Calculated properties

[HSE06@PBE] trigonal lutetium fluoride LuF3 (#164), [0001] axis strained uniaxially by -3.6%: calculated band gap = 9.87 eV
[GGA-PBE] tetragonal barium zirconium titanium oxide Ba2ZrTiO6 (#123), -1.5% equibiaxial strain in (001): lattice constant a = 5.733 Å, lattice constant c = 4.191 Å, density = 6.144 g/cm³, mean distance to the nearest neighbour = 2.185 Å, shortest distance from Zr to its first shell of neighbours = 2.087 Å, longest distance from Zr to its first shell of neighbours = 2.096 Å
[GGA-PBEsol] tetragonal Rh-Pt-Al compound RhPtAl2 (#123), -1.5% equibiaxial strain in (001): lowest optical phonon at the zone centre (negative if imaginary) = 105.3 cm⁻¹
[GGA-PBE] trigonal Ca3SSe2 (#156): hole mass (harmonic mean over directions) = 0.681 m_e, shear modulus (Hill average) = 30.12 GPa, Young's modulus (Hill average) = 75.15 GPa, energy relative to the P-6m2 order with 38% unlike pairs = -5.025 meV/atom
[LAK] monoclinic Ag4SiCO6 (#5) (remark: doubtful: it includes the strain energy of another functional's geometry): formation energy = -1.15 eV/atom
[MACE-MPA-0 (machine-learned potential)] orthorhombic perovskite NaSbO3, relaxed from Pna2_1: formation energy = -1.72 eV/atom
[GW (G0W0@PBE)] trigonal scandium indium telluride ScInTe3 (#156): calculated band gap = 1.02 eV
[GGA-PBE] monoclinic titanium tantalum niobium oxide Ti2TaNbO8 (#6), under biaxial strain of +2.4% in the (100) plane, other dimensions fixed (remark: doubtful): density of states within about 0.4 eV of the Fermi level = 0.515 states/eV per atom